Calculated properties

r2SCAN predicts that B1 In1 Ir2 Ni1 (P4/mmm) has an ε″ (interband, 3 eV) of 11 and an ε″ (interband, 5 eV) of 8.1.
r2SCAN gives Ti3Cu3Ga2 (Pmmm) an ε″ (interband, 0.5 eV) of 50, an ε″ (interband, 0.75 eV) of 42, an ε″ (interband, 1 eV) of 31, an ε″ (interband, 1.25 eV) of 26, an ε″ (interband, 1.5 eV) of 23 and an ε″ (interband, 2 eV) of 17.
r2SCAN gives Cu2 Ge1 Mg2 (C2/c) an ε″ (interband, 3 eV) of 17 and an ε″ (interband, 5 eV) of 5.1.
r²SCAN+rVV10 predicts that Bi6 Ca5 Ga1 (C2/m) has an ε″ (interband, 0.5 eV) of 65, an ε″ (interband, 0.75 eV) of 30, an ε″ (interband, 1 eV) of 22, an ε″ (interband, 1.25 eV) of 15, an ε″ (interband, 1.5 eV) of 12 and an ε″ (interband, 2 eV) of 13.
r²SCAN+rVV10 gives La6SbSe3S2 (C2/m) an ε″ (interband, 0.5 eV) of 46, an ε″ (interband, 0.75 eV) of 13, an ε″ (interband, 1 eV) of 5.2, an ε″ (interband, 1.25 eV) of 3.1, an ε″ (interband, 1.5 eV) of 2.3 and an ε″ (interband, 2 eV) of 2.6.
r2SCAN predicts that NaBiSn2S4 (Fmm2) has an ε″ (interband, 3 eV) of 16 and an ε″ (interband, 5 eV) of 6.4.
r2SCAN predicts that Ge1 Hf1 Rh5 (P4/mmm) has an ε″ (interband, 0.5 eV) of 76, an ε″ (interband, 0.75 eV) of 54, an ε″ (interband, 1 eV) of 45, an ε″ (interband, 1.25 eV) of 34, an ε″ (interband, 1.5 eV) of 25 and an ε″ (interband, 2 eV) of 17.
r²SCAN+rVV10 gives Cu1 Rh1 Sr4 Zn2 (P-6m2) an ε″ (interband, 0.5 eV) of 89, an ε″ (interband, 0.75 eV) of 29, an ε″ (interband, 1 eV) of 20, an ε″ (interband, 1.25 eV) of 16, an ε″ (interband, 1.5 eV) of 13 and an ε″ (interband, 2 eV) of 8.5.
r²SCAN+U gives Ag1 F6 Ni3 O2 (P-3m1) an ε″ (interband, 3 eV) of 0.52 and an ε″ (interband, 5 eV) of 1.4.
r2SCAN predicts that As3 Ca2 In1 Pd4 (P-4m2) has an ε″ (interband, 0.5 eV) of 75, an ε″ (interband, 0.75 eV) of 42, an ε″ (interband, 1 eV) of 25, an ε″ (interband, 1.25 eV) of 22, an ε″ (interband, 1.5 eV) of 17 and an ε″ (interband, 2 eV) of 8.9.
r2SCAN gives Ca2 In3 Zn1 (Pmm2) an ε″ (interband, 3 eV) of 11 and an ε″ (interband, 5 eV) of 4.8.
r2SCAN gives Mg2Pd3Si (Cmmm) an ε″ (interband, 3 eV) of 7.5 and an ε″ (interband, 5 eV) of 6.0.
r2SCAN predicts that ordered Ba$_{0.5}$Ca$_{0.5}$Pd$_5$ (Pmmm) has an ε″ (interband, 0.5 eV) of 46, an ε″ (interband, 0.75 eV) of 40, an ε″ (interband, 1 eV) of 37, an ε″ (interband, 1.25 eV) of 39, an ε″ (interband, 1.5 eV) of 28 and an ε″ (interband, 2 eV) of 17.
r2SCAN gives Pd8AuBi2 (Imm2) an ε″ (interband, 3 eV) of 11 and an ε″ (interband, 5 eV) of 6.2.
r2SCAN gives Au1 Bi4 Pd15 (P4/mmm) an ε″ (interband, 3 eV) of 12 and an ε″ (interband, 5 eV) of 6.8.
r2SCAN gives Ag1 Ga1 Sr1 (Pnma) an ε″ (interband, 3 eV) of 6.5 and an ε″ (interband, 5 eV) of 4.0.